Task: estimate the DLPNO-CCSD(T)/CBS//B3LYP-D4 plus ωB97M-V/SMD solvation result for the aqueous cleavage of the Si-C bond of Si(CH3)3-CH3 (a cluster model of a low-k organosilicate) by water (3 further explicit waters, in pure water, dissociative path) (remark: this method missed its lab check).
Answer: free energy of the pre-reaction complex with respect to the isolated reactants at 25 °C 23.8 kJ mol⁻¹, Gibbs energy of the first transition state relative to the separated reactants (Si-C breaks and H transfer, 25 °C) 233.0 kJ/mol, ΔG of INT relative to isolated reactants at 25 °C (bond broken, vacated site empty) 223.7 kJ mol⁻¹ and product-complex free energy at 25 °C, referenced to the free reactants -72.7 kJ mol⁻¹

Q: What does ωB97M-V/SMD//B3LYP-D4 give for the aqueous cleavage of the Si-F bond of Si(OSiH3)3-F (a cluster model of fluorinated SiO2) by water (helped by F⁻) (extra explicit waters: 3, etchant: 1 M, mechanism: associative) (remark: this method missed its lab check)?
A: The free energy of the pre-reaction complex with respect to the isolated reactants at 25 °C is 17.6 kJ mol⁻¹, the activation free energy from the separated reactants to the first transition state (Si–O bond formation) at 25 °C is 48.5 kJ mol⁻¹, the ΔG for forming the first intermediate, an adduct, from the separate reactants at 25 °C is 34.1 kJ mol⁻¹, the ΔG‡ of TS2 (2 H transfers) measured from the separated reactants at 25 °C is 48.0 kJ mol⁻¹, the Gibbs free energy of the second intermediate (adduct) relative to the separated reactants at 25 °C is 36.5 kJ mol⁻¹ and the Gibbs free energy of TS3 (Si-F bond cleavage) relative to the separated reactants at 25 °C is 52.0 kJ mol⁻¹.

Q: What does DLPNO-CCSD(T)/CBS//B3LYP-D4 plus ωB97M-V/SMD solvation give for Si-Cl scission by HF₂⁻ (aq., Si(SiH₃)₃-Cl cluster for post-halogen-etch Si) (3 additional explicit water molecules, 1 M etchant, direct pathway without adduct formation) (remark: this method missed its lab check)?
A: The free energy of the pre-reaction complex with respect to the isolated reactants at 25 °C is 24.8 kJ mol⁻¹ and the product-complex free energy at 25 °C, referenced to the free reactants is -20.6 kJ mol⁻¹.

Task: estimate the r²SCAN-D4/SMD//B3LYP-D4 result for the aqueous cleavage of the Si-P bond of SiH2(OH)-PH2 (a cluster model of phosphorus-doped silicon) by OH⁻ (extra explicit waters: 3, etchant: 1 M, mechanism: associative) (remark: this method missed its lab check).
Answer: free energy of the pre-reaction complex with respect to the isolated reactants at 25 °C -18.1 kJ mol⁻¹, activation free energy from the separated reactants to the first transition state (Si–O bond formation) at 25 °C 37.2 kJ mol⁻¹, ΔG for forming the first intermediate, an adduct, from the separate reactants at 25 °C 0.9 kJ mol⁻¹, Gibbs energy of the Si–P cleavage transition state (TS2) at 25 °C measured from the reactants at infinite separation 7.8 kJ mol⁻¹, Gibbs free energy of the second intermediate (bond cleaved, new group on the central atom) relative to the separated reactants at 25 °C -28.0 kJ mol⁻¹ and Gibbs free energy of TS3 (H transfer) relative to the separated reactants at 25 °C -29.8 kJ mol⁻¹